Cu3 Sb1 Te4 [I-42m] | r2SCAN | compression modulus: 54 GPa
Co2FeSi [Fm-3m], (110) surface | r2SCAN | vacuum work function: 4.9 eV
Al2 Cu2 S1 Se3 [C2] | AMSET without the carriers' screening of phonons (r2SCAN's bands fitted to HSE06's, with spin-orbit coupling) | AMSET-calculated hole mobility μh at 600 K: 14 cm²/Vs | (S²σ)_max for hole doping (AMSET, T = 600 K): 13.2 μW/(cm K²) | S (AMSET, p = 10¹⁹ cm⁻³, T = 600 K): 433 μV K⁻¹ | dimensionless figure of merit at 600 K, optimized over hole concentration, for an assumed phonon thermal conductivity: 0.45 | second-best-axis μp at 600 K computed with AMSET: 12 cm²/Vs | polar optical phonon scattering rate of holes in the pure crystal at 600 K: 110.2 per ps
Sb3 Sc1 Te6 [R-3m], scheme: MBD-FI, parts: layers | HSE06+MBD-FI (on r2SCAN+rVV10's structures, with its gain from restacking) | HSE06 exfoliation energy per unit area with many-body dispersion (MBD-FI): 16.0 meV Å⁻²
MnIrSi [Pnma] | r2SCAN, with independent particles | thin-film extinction coefficient (k) at λ = 365 nm: 2.44 | film refractive index at 365 nm: 3.00
TiNi6Ga intermetallic [P4/mmm] | r2SCAN | calculated density: 8.72 g/cm³ | signed distance to the hull of all other phases (positive above): -3 meV atom⁻¹ | cohesive energy (E_coh): 4.79 eV/atom | DOS at the Fermi level: 0.60 per eV per atom
Ba5Bi3F [I4/mcm] | HSE06 | maximum phonon frequency ω_max at Γ (HSE06, no NAC): 220 cm^-1 | absolute Raman efficiency of the dominant line above 50 cm⁻¹ at the HSE06 level: 6417.8 10⁻⁹ per cm and steradian | total Raman scattering efficiency above 50 cm⁻¹ (HSE06, LO modes excluded): 15340.5 10⁻⁹ per cm and steradian | area of the most intense Raman band as a percentage of the total spectral area (HSE06): 42 %
Ge1 Hf3 O8 [I-42m] | HSE06 | static relative permittivity: 22
Ir3Si [I4/mcm] | PBEsol | heat of formation: -0.4 eV/atom; vs measured: formation enthalpy = -36.7 kcal/mol (298 K)
Li6Ir2Zn [R-3m] | r2SCAN | compression modulus: 66 GPa
HfTiO4 [P-1] | HSE06 | computed bandgap energy: 5.0 eV; vs measured: HfTiO4 (orthorhombic, Pbcn): optical gap = 3.42 eV (nanostructure, nanocrystalline sputtered film, allowed indirect transition, optical transmission)
RbY3S4 (rubidium yttrium sulfide) [P63/mmc] | r2SCAN | compression modulus: 65 GPa
La9In3C2 [P4/mmm] | r2SCAN | compression modulus: 47 GPa
MgSnP2 [I-42d] | strained cells' levels (r2SCAN, without spin-orbit coupling) | electron deformation potential: 4.1 eV
Sc3NbO (scandium niobium oxide) [Pm-3m] | r2SCAN | heat of formation: -1.2 eV/atom
GaAl2N3 (gallium aluminum nitride) [Cmc21] | r2SCAN | ε_elec from r2SCAN: 4.57